Calculated properties

According to r2SCAN+rVV10, Zn8B12O25 in Cm has an electron polaron level below the CBM of 1.23 eV, a stabilization energy due to electron self-trapping of 0.34 eV and a Zn-site electron polaron level below the conduction band edge of 1.23 eV. At the DFT (r2SCAN) level, Ti3Sn7O20 in Cmmm shows an electron polaron level below the CBM of 0.93 eV and a stabilization energy due to electron self-trapping of 0.28 eV. According to DFT (r2SCAN), O3RbReS in P21/c has an electron polaron level below the CBM of 1.36 eV and a stabilization energy due to electron self-trapping of 0.54 eV. At the DFT (r2SCAN) level, Li7AlNb2O10 in P2/c shows an electron polaron level below the CBM of 2.23 eV, a stabilization energy due to electron self-trapping of 0.89 eV and a Nb-site electron polaron level below the conduction band edge of 2.23 eV. According to DFT (r2SCAN), Al3NbO12P2 in P-1 has an electron polaron level below the CBM of 2.01 eV, a stabilization energy due to electron self-trapping of 0.99 eV and a Nb-site electron polaron level below the conduction band edge of 2.01 eV.